Calculated properties

(100)-oriented AsHfP surface [P4/nmm], 7.2 Å film; PBEsol (remark: doubtful); density of states within about 0.2 eV of the Fermi level 0.476 states/eV per atom
Mg4IrZn [I4/mcm], Co substituting for Ir, 1 in 8; TM; density of states within about 0.4 eV of the Fermi level 0.425 states/eV per atom
Ta3Sn [P4/mmm], neutral Sn-on-Ta antisite (site 2 of 2), 32-atom cell, Ta-rich; LDA (remark: doubtful: it includes the strain energy of another functional's geometry); defect formation energy 0.32 eV
(100)-oriented CuO$_{6}$OsSr$_{2}$ surface [I4/m], 5.3 Å film; r2SCAN; electron affinity 3.91 eV
(100)-oriented GaHfV surface [P4/nmm], 7.4 Å film; LDA; density of states within about 0.2 eV of the Fermi level 1.118 states/eV per atom
AsCaClZn [R$\bar{3}$m], sheet, 1 layer; HSE06+D3; mean electron mass 0.11 m_e
Cr$_{3}$Cu$_{2}$S$_{8}$Ta [R$\bar{3}$m]; PBEsol+DMFT (remark: not the ground state); largest lasting moment of a d shell in the paramagnet 3.089 μB; largest instantaneous moment of a d shell 3.322 μB
N$_{2}$OTi$_{6}$ [P$\bar{3}$1m], neutral N vacancy, 27-atom cell; LDA; density of states within about 0.4 eV of the Fermi level 0.767 states/eV per atom
Al$_{2}$NiPtTi$_{2}$ [P$\bar{6}$m2]; LDA; calculated band gap 0.00 eV
F$_{6}$HgKLi [P312], neutral K self-interstitial, 27-atom cell, from the pure elements; r²SCAN+SOC; defect formation energy -5.60 eV
RbCuMnTe2 [Imm2], neutral Mn vacancy, 30-atom cell; SOGGA; calculated widest gap near the Fermi level 0.544 eV; calculated gap between filled and empty levels 0.000 eV
(311)-oriented Mn$_{3}$Pt surface [Pm$\bar{3}$m], 6.5 Å film; HSEsol (remark: doubtful: the result may owe much to the strain of another method's geometry); density of states within about 0.2 eV of the Fermi level 0.341 states/eV per atom; spin polarisation near the Fermi level -23.91 %; largest spin moment on one atom 4.380 μB